{"compound": "grain boundary diffusion of H along the Σ5 (310)[001] symmetric tilt grain boundary in fcc Rh", "method": "RPBE", "remark": "the same calculation in r2SCAN missed its lab check", "segregation energy, E_seg, with respect to the most stable bulk site in Rh (negative for attraction) [eV]": -0.29}